Task: estimate the r2SCAN, initial state alone result for zirconium pentatelluride (space group No. 63) (element: Te).
Answer: average Te 3d5/2 binding energy in the initial-state approximation 572.61 eV and largest initial-state Te 3d5/2 core-level shift between any two sites 0.79 eV

Task: estimate the r2SCAN, initial state alone result for Rb6Zn2Te7 (space group No. 65) (element: Te).
Answer: average Te 3d5/2 binding energy in the initial-state approximation 570.88 eV and largest initial-state Te 3d5/2 core-level shift between any two sites 1.82 eV

Task: estimate the r2SCAN, initial state alone result for Tl2Ga2Te3 (space group No. 166) (element: Te).
Answer: average Te 3d5/2 binding energy in the initial-state approximation 572.40 eV and largest initial-state Te 3d5/2 core-level shift between any two sites 1.56 eV